- quadruple perovskite calcium copper ruthenate, neutral O vacancy, oxygen chemical potential at its upper limit: DFT-r2SCAN formation energy 3.62 eV
- As1 Mg1 P1 Si1 (Cc), C-on-As substitution: r2SCAN with HSE06 band edges (remark: further charges may be stable) acceptor ionization energy (0/−) 0.15 eV, charge-state transition level (0/−) under the CBM 1.72 eV
- MgGa2 (P63/mmc), (0001) surface, ending in Mg over Ga and, on the other side, ending in Ga over Ga: DFT-r2SCAN mean specific surface energy 0.82 J/m2, azimuthally averaged mean surface stress (tensile > 0) 0.6 N/m
- Rb2 S1 Sb2 Se3 (P1), Te-on-Sb substitution, Wyck. 1a, frac. coords. 0.57 0.44 0.99: DD-RSH-CAM charge-state transition level (+/−) referenced to the VBM 1.48 eV, charge-state transition level (+/−) under the CBM 1.18 eV
- Cl2 Hg1 I1 Tl1 (P2$_1$/m): r2SCAN+rVV10 shortest Hg–Cl bond length 2.50 angstrom, shortest Hg–I bond length 2.67 angstrom, shortest Tl–Cl bond length 3.21 angstrom
- hafnium zirconium oxide (Hf$_7$ZrO$_{16}$) (I$\bar{4}$m2), (101) face, terminated by 2 O over 2 O and Hf$_3$Zr, from the bulk band edges: DFT-r2SCAN VBM depth below vacuum 7.56 eV
- V2Te2O9 (P21/c), interstitial V: DFT-HSE06 (remark: further charges may be stable) charge-state transition level (5+/4+) referenced to the VBM 1.28 eV, charge-state transition level (5+/4+) under the CBM 1.95 eV, charge-state transition level (4+/2+) referenced to the VBM 1.40 eV, charge-state transition level (4+/2+) under the CBM 1.83 eV, charge-state transition level (2+/+) referenced to the VBM 1.82 eV, charge-state transition level (2+/+) under the CBM 1.41 eV
- Sc-Ir-Cu-Al compound Sc$_4$IrCu$_2$Al (R$\bar{3}$m), (0001) face, terminated by Cu over Sc and, on the other side, terminated by Sc over Ir: DFT-r2SCAN mean specific surface energy 1.47 J/m2, azimuthally averaged mean surface stress (tensile > 0) 1.3 N/m
- (100)-oriented monoclinic barium disilicate surface, terminated by a half-occupied layer of O over a half-occupied layer of SiO, a half-occupied layer of SiO, a half-occupied layer of O and O: DFT-r2SCAN change in distance of the outermost O atoms from the slab midplane on relaxation -0.70 angstrom
- indium aluminum nitride (In$_2$AlN$_3$) (Cmc2$_1$), electron trapped by its own lattice distortion: DFT-r2SCAN (remark: no self-trapped carrier was found) polaron self-trapping energy 0.00 eV
- InGaN (In fraction 0.883) (P6$_3$mc), disordered solid solution: DFT-HSE06 bandgap calculated with spin–orbit coupling (SOC) 0.87 eV, calculated bowing parameter b of the energy gap 0.98 eV
- Ba-Mg-Bi compound BaMg$_2$Bi$_2$ (P$\bar{3}$m1), Fe-on-Mg substitution: r2SCAN+rVV10 with HSE06 band edges spectral width of the emission at T = 300 K (h⁺ capture, initial q = -1) 0.21 eV
- Ag2GaAlSe4 (I-4), Ni on Ga's site: r2SCAN+rVV10 with HSE06 band edges photoluminescence linewidth at 300 K for recombination of a conduction-band electron with the defect in charge state 0 0.24 eV
- strontium calcium chromium fluoride (SrCaCrF$_7$) (Pnma), (100) face, terminated by F over CaF$_4$, from the bulk band edges: DFT-HSE06 VBM depth below vacuum 8.57 eV
- Cu2 Ge1 Hg1 Se2 Te2 (C2), Li-on-Hg substitution, optimal growth conditions for forming the defect: r2SCAN+rVV10 with HSE06 band edges defect formation energy at mid-gap 0.27 eV
- magnesium zinc selenide (MgZn$_7$Se$_8$) (F$\bar{4}$3m), Hf-on-Mg substitution: DD-RSH-CAM (remark: further charges may be stable) spectral width of the emission at T = 300 K (h⁺ capture, initial q = +1) 0.28 eV
- chromium rhodium tin oxide (CrRhSnO$_6$) (P4$_2$nm): DFT-r2SCAN Cr atomic magnetic moment μ(Cr) 1.86 μ_B, Rh atomic magnetic moment μ(Rh) -0.52 μ_B
- HoPtIn (P-62m), (0001) surface, ending in Pt2In3 over Ho3Pt and, on the other side, ending in Ho3Pt over Pt2In3: DFT-r2SCAN mean specific surface energy 1.40 J/m2, azimuthally averaged mean surface stress (tensile > 0) 1.1 N/m
- InV$_{0.25}$P$_{0.75}$O$_4$ (Cmcm), disordered solid solution: DFT-r2SCAN ΔH$_f$ -2.25 eV per atom
- strontium arsenide (Sr$_5$As$_4$) (Cmce), (100) face, terminated by As over 2 Sr, from the bulk band edges: DFT-HSE06 CBM depth below vacuum 3.70 eV
- HfZrO$_4$ (HZO) (Pc), La-on-Hf substitution adjacent to an Al-on-Zr substitution, modeled as an ordered alloy: DFT-r2SCAN (remark: the host may rearrange around Al_Zr–La_Hf(0)) charge-state transition level (0/2−) referenced to the VBM 0.70 eV
- h-BN (P63/mmc), C on B's site next to N on B's site: DFT-HSE06 magnetic moment (q = +2) 1 μ_B, magnetic moment (q = +1) 0 μ_B, magnetic moment (q = 0) 1 μ_B, magnetic moment (q = -1) 0 μ_B
- lanthanum nickel ruthenium silicide (LaNiRuSi$_2$) (I$\bar{4}$m2), (103) face, terminated by Ru over Si: DFT-r2SCAN E$_{vac}$ − E$_F$ 3.73 eV
- strontium magnesium bismuth antimonide (Sr$_2$MgBiSb) (Cmc2$_1$), O-on-Sb substitution, optimal growth conditions for forming the defect: r2SCAN+rVV10 with HSE06 band edges formation energy (charge +1, Fermi level at VBM) 2.15 eV, formation energy (charge 0, Fermi level at VBM) 2.83 eV, formation energy (charge -1, Fermi level at VBM) 3.94 eV
- Pt-In compound Pt$_2$In$_3$ (P$\bar{3}$m1), (01$\bar{1}$1) face, terminated by In over Pt: DFT-r2SCAN change in distance of the outermost In atoms from the slab midplane on relaxation -0.23 angstrom
- Ti-Rh-Al compound Ti$_6$Rh$_7$Al$_{16}$ (Fm$\bar{3}$m), (111) face, terminated by 3 Ti over 3 Al and, on the other side, terminated by 3 Al over Al: DFT-r2SCAN mean specific surface energy 1.79 J/m2, azimuthally averaged mean surface stress (tensile > 0) 1.1 N/m
- α-quartz silica (P3$_2$21), Sn-on-Si substitution adjacent to a B-on-Si substitution: DFT-r2SCAN pairing energy for B$_{\mathrm{Si}}^{0}$ + Sn$_{\mathrm{Si}}^{0}$ ⇌ (B$_{\mathrm{Si}}$-Sn$_{\mathrm{Si}}$)$^{0}$ (energy cost of separating the pair) 0.40 eV
- Y-Rh-Sn compound Y$_2$Rh$_3$Sn$_5$ (Cmc2$_1$), neutral Rh vacancy, under Rh-rich growth conditions, 4a site at x = 0, y = 0.11, z = 0.74: DFT-r2SCAN formation energy 1.62 eV
- Sr-Au-Bi compound Sr$_2$Au$_2$Bi (Cmmm), (110) face, terminated by Sr over Au: r2SCAN+rVV10 change in distance of the outermost Sr atoms from the slab midplane on relaxation -0.32 angstrom
- α-lead(II) oxide, C-on-O substitution: DFT-HSE06 (remark: further charges may be stable) charge-state transition level (4+/3+) referenced to the VBM 0.13 eV, charge-state transition level (4+/3+) under the CBM 1.83 eV, charge-state transition level (3+/2+) referenced to the VBM 0.84 eV, charge-state transition level (3+/2+) under the CBM 1.12 eV, charge-state transition level (2+/−) referenced to the VBM 1.35 eV, charge-state transition level (2+/−) under the CBM 0.61 eV
- lanthanum ruthenium silicide (LaRu$_2$Si$_2$) (I4/mmm), neutral Si vacancy, silicon chemical potential at its upper limit: DFT-r2SCAN formation energy 4.73 eV
- Sr-Ga-Al compound SrGaAl (P$\bar{6}$m2), (0001) face, terminated by a half-occupied layer of Sr over GaAl: DFT-r2SCAN change in distance of the outermost Sr atoms from the slab midplane on relaxation -0.49 angstrom